Calculated properties

Within MACE-MPA-0 (machine-learned potential), Ti2TaW3 (P3m1) (remark: without LO-TO splitting) is found to have an ω_max(Γ) of 307 1/cm.